Calculated properties

NH2/RuO2(110), clean surface, coverage 0.85 per nm², intact
functional: vdW-DF2
shortest bond from adsorbate N to surface Ru: 1.93 angstrom

NH2NH on Ru(0001) with 1.3 hfac nm⁻² preadsorbed, 1.59 nm² cell, hfac: hexafluoroacetylacetonate
functional: rev-vdW-DF2
shortest N–Ru bond length between adsorbate and surface: 2.13 angstrom
N-H bond length of the adsorbed species: 1.03 angstrom
adsorbate N–N bond length: 1.45 angstrom